{"formula": "Sr4Sn4O11", "sg": "Pm", "case": "Pb substituting for Sn (5-fold site), 25% Pb", "xc": "DFT-HSE06", "lattice constant a [Å]": 5.838, "length of lattice vector b [Å]": 7.993, "lattice parameter c [Å]": 5.892, "average of the 5 shortest interatomic distances from the doping site [Å]": 2.285, "lattice volume change on a per-atom basis [%]": 3.995}
{"formula": "Al1 Co2 Ga1 Ni2 Ti2", "sg": "P4̄m2", "xc": "DFT-r2SCAN", "lattice constant a [Å]": 4.134, "lattice parameter c [Å]": 5.860}
{"formula": "potassium strontium tin chloride K₂SrSnCl₆", "sg": "R3", "xc": "DFT-PBEsol", "lattice constant a [Å]": 7.576, "lattice parameter c [Å]": 19.09}
{"formula": "Co5Pt3Pd2", "sg": "P4/mmm", "case": "Au substituting for Co (next to 4 Co, 4 Pd and 4 Pt), 20% Au", "xc": "DFT-r2SCAN", "lattice constant a [Å]": 2.699, "lattice parameter c [Å]": 19.06, "average of the 12 shortest interatomic distances from the doping site [Å]": 2.847, "lattice volume change on a per-atom basis [%]": 4.599}
{"formula": "sodium strontium copper fluoride NaSrCuF₆", "sg": "P312", "xc": "DFT-r2SCAN", "lattice constant a [Å]": 5.435, "lattice parameter c [Å]": 5.066}
{"formula": "As1 S4 Sc4", "sg": "I4/m", "xc": "DFT-r2SCAN", "lattice constant a [Å]": 8.354, "lattice parameter c [Å]": 5.220}
{"formula": "La-Fe-Ag compound La₅FeAg₂", "sg": "Pbam", "xc": "DFT-PBEsol", "lattice constant a [Å]": 9.053, "length of lattice vector b [Å]": 12.17, "lattice parameter c [Å]": 4.090, "D_calc [g cm⁻³]": 7.121, "mean distance to the closest neighbouring atom [Å]": 2.829, "shortest interatomic distance [Å]": 2.666}
{"formula": "Sr-Pd-Ni compound Sr₆PdNi", "sg": "P3̄1c", "case": "Li incorporated on the Pd sublattice, 1 in 4", "xc": "DFT-r2SCAN", "lattice constant a [Å]": 7.436, "lattice parameter c [Å]": 14.50, "average of the 6 shortest interatomic distances from the doping site [Å]": 3.337, "lattice volume change on a per-atom basis [%]": 2.641}